Calculated properties

| crystal | space group | case | functional | remark | surface energy [J/m²] |
|---|---|---|---|---|---|
| LuNi | Pnma | (010) surface, 8.0 Å film | HSE06 | doubtful: it includes the strain energy of another functional's geometry | 1.40 |
| orthorhombic O2 Pd1 Rb2 | Cmc2_1 | (010) surface, 5.6 Å film | r2SCAN | - | 0.40 |
| tetragonal Mg1 Pd2 Pt5 | I4/mmm | (100) surface, 7.8 Å film | HSE06 | doubtful: it includes the strain energy of another functional's geometry | 1.87 |
| monoclinic C1 Fe2 Si2 Zr2 | C2/m | (100) surface, 4.0 Å film | r2SCAN | doubtful: it includes the strain energy of another functional's geometry | 2.97 |